Calculated properties

[LDA] monoclinic KAlSeS in C2, No. 5 (remark: doubtful: it includes the strain energy of another functional's geometry): E_mix (ref. KAlS2 and KAlSe2, both C2/c) = 4.528 meV atom⁻¹